Computed values

Formula; Symmetry; Case; Method; Remark; Result
clean TiN(100); -; Si atom (bonded to 4 H, and to N of the surface) of intact adsorbed SiH4, 0.86 nm⁻² coverage; PBEsol ΔSCF on r2SCAN+rVV10 geometries; its lab check passed, but had no case like this; Si 2p3/2 core-level binding energy (CLBE, Fermi-level reference, aligned to one measured peak) 101.28 eV
layered hexagonal (held flat) AlN with Ca on 8.33% of the cation sites and V on 4.17% of the cation sites; -; stress-free, one quasi-random Al42Ca4V2N48 cell; HSE06 on r2SCAN+rVV10 geometries; this method missed its lab check; computed bandgap energy (counting any defect levels) 1.6 eV
monoclinic InGaZnO₄; P2/m; Zn on the In site (Zn_In), Ga and Zn ordered in rows, charge 0, spin 1/2, on the In site with 6 O at a mean 2.19 Å, about C2h symmetry, nucleus: Ga with 5 O at 1.87 to 2.17 Å, 3.89 Å from the atom with the most spin, mean of 2 alike; DD-PBE0 on HSE06 geometries; the isotropic part lacks core polarization; "⁶⁹Ga isotropic hyperfine coupling -4.47 MHz; anisotropic part (A∥ − a_iso)/2 of the ⁶⁹Ga hyperfine interaction -0.11 MHz"
*CH₃OH → *CH₃O + *H on Mo(110) predosed with fluorine to 10.7 atoms nm⁻²; -; supercell area of 1.12 nm²; RPBE//rev-vdW-DF2; "the layer has a lower arrangement that the search missed; the barrier may be too high, as the path starts above the reactants' lowest state; counts from the reactant's rearranged layer; the top may be too high, as its layer is in a higher form than the reactant's"; "activation energy of the reverse reaction from the separately adsorbed products 2.27 eV; difference in gas-referenced transition-state energy between the covered and clean surfaces (covered − clean) 0.78 eV"
post-reaction complex of the ligand exchange TaF₅ + AlH₃ → TaHF₄ + AlH₂F in the gas phase; -; singlet state; ωB97X-D3(BJ); -; "r_Ta–F (bond cleaved in the reaction) 2.11 Å; MBO of the Ta–F bond that breaks in the reaction 0.45; r_Al–H (bond cleaved in the reaction) 4.07 Å; MBO of the Al–H bond that breaks in the reaction 0.00; Ta–H distance (bond formed in the reaction) 1.75 Å; bond order (Mayer) of the Ta–H bond formed on going from reactants to products 0.99"
Cd adatom on suspended graphene with a V_4 vacancy (a C atom plus its three nearest neighbours); -; -; rev-vdW-DF2 on r2SCAN+rVV10 geometries; "the same calculation in r2SCAN+rVV10 missed its lab check; the saddle is unconfirmed"; "transition-state energy relative to the isolated atom, for passage through the sheet 1.81 eV; energy at the through-sheet saddle point with respect to an adatom on the defect-free sheet 1.95 eV"
methylated a-SiO₂ (SiOCH model) with 2.8 Si-CH₃ and 1.4 OH per nm²; -; reaction OH* + Hthd → thd* + H2O (Hthd = 2,2,6,6-tetramethyl-3,5-heptanedione (enol)), 1.45 nm² periodic slab, gas held at 10 Pa; transition-state theory on HSE06-D3(BJ)//r2SCAN+rVV10; "r2SCAN+rVV10 missed its lab check on sticking probabilities; a higher saddle may lie on the way; one patch of a glass that a learned potential made; the slab may have a lower form"; "Arrhenius activation energy of the surface reaction starting from the adsorbed state at 250 °C 2.05 eV; log10[k(250 °C)/s⁻¹] for the adsorbed precursor state reacting -8.0; log10 of the reactive sticking probability at 250 °C -16.7"
pseudomorphic Al0.5Ga0.5N on GaN(0001); -; mean line of the regular N atoms inside the GaN in a stack; HSE06 ΔSCF; "one small model of the interface; the alloy is an ordered stand-in"; E_B(N 1s) vs. GaN VBM, calibrated on one measured line 395.25 eV
single S vacancy in a freestanding 1T-SnS₂ monolayer; -; -; r2SCAN+rVV10 with spin–orbit coupling; such values missed their lab check; "acceptor ionization energy (0/-1) 2.20 eV; (0/-1) acceptor level below the conduction band -0.24 eV; ε(0/-1) − E_vac -4.92 eV; (-1/-2) double acceptor level above the valence band 2.68 eV; (-1/-2) double acceptor level below the conduction band -0.72 eV; ε(-1/-2) − E_vac -4.44 eV"
bare C54-TiSi2(001); -; "reaction Hf(NMe2)4 → Hf(NMe2)3* + NMe2* (Hf(NMe2)4 = tetrakis(dimethylamido)hafnium) at a full inhibitor layer of pyridine (bound by pyridine → C5H4N* + H*; 3.8 per nm²), less one molecule per cell,, 1.57 nm² cell, gas at 10 Pa"; transition-state theory on rev-vdW-DF2//r2SCAN+rVV10; "not checked against measurements; an unconfirmed saddle; the inhibitors move aside, over an unknown barrier; the slab has a lower form; with estimated vibrations"; log10[k(250 °C)/s⁻¹] for the adsorbed precursor state reacting -19.9
GaAs; F-43m; Cu on Ga's site at the As core of the 30° Shockley partial, Burgers vector 1/6⟨112⟩, line along ⟨110⟩, glide plane (111), core structure: glide set, with its core atoms paired along the line, one defect per 16.0 Å of line; DFT (r2SCAN); "this method missed its lab check in Si; includes the potential of a charged line, which depends on the cell"; "segregation energy to the dislocation with E_F at VBM + 0.1 eV, sign chosen so that positive means attraction 0.84 eV; segregation energy to the dislocation with E_F at VBM + 0.65 eV, sign chosen so that positive means attraction 0.63 eV"
initially bare Si(100), with buckled dimers (p(2×2)), then modified (added H: 3.4 per nm²); -; recoil ejection of SiH from the surface, kick along the outward normal to the group SiH as a whole, which has 3 Si-Si bonds to the surface and whose Si lies 1.39 Å below the highest atom, 1.18 nm² cell at 0 K; DFT (r2SCAN); -; "mean length of its Si-Si bonds to the surface (before the kick) 2.37 Å; Si-H bond length within the group (before the kick) 1.49 Å; initial net Bader charge of the group 0.10 e"
H transfer from adsorbed N₂H₄ to adsorbed acac, giving Hacac* + NH₂NH*, on Ni(111); -; Hacac: acetylacetone (enol), acac: acetylacetonate; rev-vdW-DF2; this method missed its lab check; reaction barrier referenced to the separately adsorbed reactants 0.46 eV
gas-phase dissociation PMe2(SMe) → PMe(SMe) + CH3; -; -; B2GP-PLYP-D3(BJ)//ωB97X-D3(BJ); not checked against measurements; bond dissociation energy D_0 2.80 eV
single gas-phase pair of neutral Y and Tl atoms; -; most stable electronic state found within the spin-unrestricted approach; scalar-relativistic r2SCAN; -; "expectation value of the S² operator with the atoms 0.35 Å apart 0.00; expectation value of the S² operator with the atoms 0.4 Å apart 6.02; expectation value of the S² operator with the atoms 0.45 Å apart 12.01; expectation value of the S² operator with the atoms 0.5 Å apart 6.01; expectation value of the S² operator with the atoms 0.6 Å apart 6.02; expectation value of the S² operator with the atoms 0.7 Å apart 2.01"
amorphous indium-zinc oxide (1:5 In:Zn); -; "O atom (bonded to 1 In and 3 Zn; 3.96 Å from the defect) at an O vacancy holding one H (charge +1; as H on metal; the missing O was bonded to 4 Zn; nearest metals Zn at 1.8 Å, Zn at 1.8 Å, Zn at 2.4 Å, Zn at 2.9 Å and Zn at 3.1 Å)"; LAK on r2SCAN geometries; "such values missed their lab check; a learned potential made the glass"; ¹⁷O NMR quadrupolar coupling parameter C_Q 2.77 MHz